First-principles data

[DFT (r2SCAN)] SnTl4Se2S2 (space group P-1): ρ = 6.82 g/cm3, E_hull (compound itself excluded from the hull) = 6 meV atom⁻¹, cohesive energy per atom = 3.01 eV per atom
[hybrid DFT (HSE06)] BeP2O6 (space group C2): calculated E_g = 8.13 eV
[DFT (PBE)] CoCrScB6 (space group Pmma): ΔE_f = -0.56 eV per atom
[HSEsol] BiAgCs2Cl6 (space group P4/mmm): net magnetic moment μ = 0.00 μB per atom
[DFT (r2SCAN)] ScGe (space group Cmcm): ρ = 5.12 g/cm3, cohesive energy per atom = 4.85 eV per atom, DOS at the Fermi level = 0.473 per eV per atom
[DFT (r2SCAN)] AgAsSe2 (space group R-3m): ΔE_f = -0.08 eV per atom [lab value: AgAsSe2 (phase not stated): formation enthalpy -54.4 kJ/mol (298 K, EMF)]
[hybrid DFT (HSE06)] Cs3AuO3 (space group C2/m): ΔE_f = -0.87 eV per atom
[DFT (r2SCAN)] Cs2RbHgF5 (space group Ima2): net magnetic moment μ = 0.00 μB per atom
[DFT (PBE)] Fe3LaSi (space group P4/nmm): ρ = 6.55 g/cm3, E_hull (compound itself excluded from the hull) = 56 meV atom⁻¹, cohesive energy per atom = 5.00 eV per atom, DOS at the Fermi level = 0.81 per eV per atom
[DFT (r2SCAN)] Ni3Fe4H3 (space group R3): V/N = 8.5 A^3/atom
[hybrid DFT (HSE06)] AgLi3Te2 (space group Pn-3m): calculated minimum direct band gap = 1.85 eV
[r2SCAN+U] Cs3CoO5 (space group P-1): magnetic energy difference ΔE = E_other − E_FM (lowest-energy other order) = -153 meV per magnetic atom